Compound, Case, Theory, Remark, O 1s binding energy relative to the average for oxygen in the defect-free film [eV]
amorphous InGaZnO4 with a low mass density of 5.53 g cm⁻³, "O atom (of a hydroxyl; neighbours Ga at 2.05 Å (which has 4 O), In at 2.30 Å (6 O), In at 2.39 Å (5 O); H at 0.987 Å; 0.99 Å from the defect) at an O vacancy holding two H (charge +2; as one H on metal and a hydroxyl; the missing O was bonded to 2 In, 1 Ga and 1 Zn; nearest metals Ga at 1.7 Å, Zn at 2.0 Å, In at 2.6 Å, In at 2.9 Å and Ga at 3.1 Å)", HSE06 ΔSCF on r²SCAN geometries, "a learned potential made the glass; without the cell's charged background, about 0.2 eV higher per unit of positive charge", 1.74